Computed values

formula, symmetry, method, volume [Å³ per atom]
Pb3Hg3SeTe5, Cm, DFT (PBEsol), 34.5
Ge2Rh5Si, #55, PET-OMat-S (machine-learned potential), 14.2